Simulation summary

Crystal & Symmetry & System & Theory & Remark & Result \\
\hline
Hf3Zr2V3N8 & R3m & - & PBEsol+DMFT & - & largest paramagnetic-state d-shell local moment at long times 1.934 μB; maximum equal-time d-shell moment 2.427 μB \\
Li$_{2}$SrSe$_{2}$ & P$\bar{3}$m1 & - & r²SCAN & - & a-axis lattice constant 4.328 Å; c 7.134 Å \\
wadsleyite (magnesium orthosilicate) & - & Te$_\text{Mg}$ (site 2 of 3), 1 out of 16 & HSE06 & - & a-axis lattice constant 5.842 Å; lattice parameter b 11.45 Å; c 8.323 Å; average of the 6 shortest interatomic distances from the doping site 2.384 Å; change in average atomic volume 3.428 % \\
USiSe & I4/mmm & (1 0 0) slab, slab thickness = 5.8 Å & PBEsol & - & net magnetization 0.64 μB per atom \\
Ag$_{7}$Cu$_{2}$ & C2/m & Cu$_\text{Ag}^{0}$ (site 2 of 4), 36-site supercell & optB88-vdW & - & DOS within ~0.4 eV of E$_{F}$ 0.275 states/eV per atom \\
Ni3Sn2Sb2 & P1 & neutral Sb-on-Sn antisite (6-fold site), 35-atom cell & r²SCAN & - & DOS within ~0.4 eV of E$_{F}$ 0.414 states/eV per atom \\
CaMgS$_{2}$ & Cmcm & (0 0 1) slab, slab thickness = 16.4 Å & r²SCAN & - & E$_{surf}$ 0.35 J m-2 \\
SnPtGe & F$\bar{4}$3m & (1 1 0) slab, slab thickness = 4.4 Å & HISS & doubtful & E$_{vac}$ − E$_{F}$ 4.62 eV \\